Compound	Symmetry	Functional	Result	observed
tetragonal WCrO$_{6}$	P4/mmm	MACE-MPA-0 (machine-learned potential)	arithmetic mean of the Voigt and Reuss shear moduli 86.86 GPa; VRH-averaged elastic modulus E 214.9 GPa; elastic tensor component C$_{11}$ 420.3 GPa; elastic tensor component C$_{12}$ 28.55 GPa; elastic tensor component C$_{13}$ 6.41 GPa; elastic tensor component C$_{33}$ 318.5 GPa	-
ZnO	F-43m	LDA	arithmetic mean of the Voigt and Reuss shear moduli 42.37 GPa; VRH-averaged elastic modulus E 117.0 GPa; elastic tensor component C$_{11}$ 190.2 GPa; elastic tensor component C$_{12}$ 149.2 GPa; elastic tensor component C$_{44}$ 68.61 GPa	ZnO (wurtzite, P63mc): shear modulus 44 GPa (ceramic), Young's modulus 124 GPa
trigonal Mg$_{2}$CdZn$_{3}$S$_{6}$	P3m1	MACE-MPA-0 (machine-learned potential)	arithmetic mean of the Voigt and Reuss shear moduli 23.20 GPa; VRH-averaged elastic modulus E 61.64 GPa; elastic tensor component C$_{11}$ 92.09 GPa; elastic tensor component C$_{12}$ 46.94 GPa; elastic tensor component C$_{13}$ 38.54 GPa; elastic tensor component C$_{33}$ 107.6 GPa	-
tetragonal TiCuAl	I4mm	PET-OMat-S (machine-learned potential)	arithmetic mean of the Voigt and Reuss shear moduli 60.35 GPa; VRH-averaged elastic modulus E 155.5 GPa; elastic tensor component C$_{11}$ 168.0 GPa; elastic tensor component C$_{12}$ 92.21 GPa; elastic tensor component C$_{13}$ 105.4 GPa; elastic tensor component C$_{33}$ 162.1 GPa	-